Calculated properties

Crystal, Space group, Method, Remark, Result
Cs3BiO4, No. 44, MACE-MPA-0+D3(BJ) (machine-learned potential), -, softest optical mode frequency at q = 0 (negative if unstable) -46.49 cm⁻¹
Mo3Pd, No. 223, PBEsol, -, softest optical mode frequency at q = 0 (negative if unstable) 111.3 cm⁻¹
Sb3As5O14, No. 2, SevenNet-l3i5+D3(BJ) (machine-learned potential), -, softest optical mode frequency at q = 0 (negative if unstable) 49.98 cm⁻¹
V2Si2O7, No. 227, PET-OMat-S (machine-learned potential), -, softest optical mode frequency at q = 0 (negative if unstable) 108.0 cm⁻¹
IrAgZnGa, No. 216, PBEsol, -, softest optical mode frequency at q = 0 (negative if unstable) 108.0 cm⁻¹
WCoFe6, No. 69, PET-OMat-S (machine-learned potential), -, softest optical mode frequency at q = 0 (negative if unstable) 88.80 cm⁻¹
CaZnPH, R-3m, PBEsol, -, softest optical mode frequency at q = 0 (negative if unstable) 94.90 cm⁻¹; mean electronic dielectric constant ε∞ 8.873; mean long-wavelength refractive index 2.979
Fe5PtPd4, No. 65, EAM (force field), -, softest optical mode frequency at q = 0 (negative if unstable) 82.12 cm⁻¹
LaNi2Ga, P63/mmc, SevenNet-l3i5 (machine-learned potential), -, softest optical mode frequency at q = 0 (negative if unstable) 47.92 cm⁻¹
Cd2Cu5S7, No. 160, PET-OMat-S (machine-learned potential), -, softest optical mode frequency at q = 0 (negative if unstable) 16.79 cm⁻¹
HfNi7, No. 187, MACE-MPA-0 (machine-learned potential), -, softest optical mode frequency at q = 0 (negative if unstable) 87.75 cm⁻¹
GdCr2Ge2, No. 139, PBEsol, -, softest optical mode frequency at q = 0 (negative if unstable) 71.04 cm⁻¹
Mn2Ir4TlAl, No. 123, rVV10, not the ground state, softest optical mode frequency at q = 0 (negative if unstable) 84.79 cm⁻¹
Ti4MnMoNi2, No. 123, PBEsol, -, softest optical mode frequency at q = 0 (negative if unstable) 110.9 cm⁻¹
TaCu2Al5, No. 139, HSE06, -, softest optical mode frequency at q = 0 (negative if unstable) 106.0 cm⁻¹
CaLiGa3, No. 119, PBEsol, -, softest optical mode frequency at q = 0 (negative if unstable) 91.55 cm⁻¹